First-principles data

crystal, symmetry, case, theory, result
strontium vanadium oxide SrV2O6, C2/m, -, GGA-PBEsol, lowest optical phonon at the zone centre (negative if imaginary) 75.20 cm⁻¹; mean electronic relative permittivity 3.641; long-wavelength refractive index (mean over directions) 1.908
IrRh intermetallic, I4_1/amd, -, r²SCAN, resistivity from phonons at 300 K (in the basal plane) 6.166 μΩ cm; resistivity from phonons at 300 K (along c) 7.520 μΩ cm; electron-phonon coupling constant λ 0.415; electrons' mean free path at 300 K 7.135 nm
Ti8CN, Fm-3m, -, HISS, calculated band gap 0.00 eV
gallium aluminum arsenide Ga3Al4As7, R3m, -, PET-MAD-S 1.6+D3(BJ) (machine-learned potential), lowest optical phonon at the zone centre (negative if imaginary) 35.67 cm⁻¹; mean lattice thermal conductivity at 300 K 34.75 W/(m K); lattice thermal conductivity across the c axis at 300 K 39.51 W/(m K); lattice thermal conductivity along the c axis at 300 K 25.23 W/(m K); mean lattice thermal conductivity at 300 K with a single isotope of each element 35.16 W/(m K)
zinc copper germanide Zn2Cu3Ge, R-3m, -, r²SCAN, density 8.142 g/cm³; mean distance to the nearest neighbour 2.517 Å; lattice constant a 4.928 Å; lattice constant c 11.46 Å; mean distance from the Zn site to its 16 nearest neighbours 2.873 Å
LiHfNO, P-6m2, -, WC, hole mass (harmonic mean over directions) 1.200 m_e
cadmium mercury zinc sulfide Cd4HgZnS6, P3m1, on the lattice of Cd4HgZnSe6, TASK, calculated smallest direct gap 1.548 eV
LaNiAl3 intermetallic, I-4m2, -, SevenNet-l3i5 (machine-learned potential), volume 19.4 Å³/atom